- two-dimensional NbOBr₂ monolayer with the NbOI₂-type lattice, strain: +2% biaxial, structure: nonpolar, lattice: as in the polar phase: LDA (remark: not checked against measurements) energy relative to the polar form 40.34 meV per 8-atom cell